Simulation summary

Q: What does RPBE give for a perfect crystal of hcp Ru (pulled normal to (21-30) at 0 K with the lateral lattice held and no shear, in its smallest cell, which allows no slip, tension positive)?
A: The tensile stress at 18% strain is 40.2 GPa, the tensile stress at 19.5% strain is 40.2 GPa, the tensile stress at 20.25% strain is 40.1 GPa, the tensile stress at 21% strain is 39.9 GPa, the tensile stress at 24% strain is 38.7 GPa and the tensile stress at 27% strain is 37.3 GPa.

Q: What does RPBE give for the Σ5 (310)[001] symmetric tilt grain boundary in fcc Cu (loaded normal to the GB at 0 K, lateral dimensions fixed, 40-site bicrystal, minimum width 3.6 Å, GB spacing 12 Å, 520 eV cutoff, strain relative to the clean bicrystal length, tension positive) (remark: not fully relaxed)?
A: The tensile stress at 16.5% strain is 8.6 GPa and the tensile stress at 18% strain is 8.4 GPa.

Q: What does RPBE give for Th substituting for Ir at the Σ5 (310)[001] symmetric tilt grain boundary in fcc Ir (one Th atom per 0.23 nm² of boundary, pulled along its normal at 0 K with the lateral lattice held, 44-site bicrystal 3.9 Å across at its narrowest with boundaries 14 Å apart, strain counted from the clean bicrystal's length, tension positive) (remark: not fully relaxed)?
A: The tensile stress at 12.75% strain is 14.2 GPa, the tensile stress at 13.5% strain is 14.6 GPa, the tensile stress at 15% strain is 14.6 GPa and the tensile stress at 21% strain is 14.1 GPa.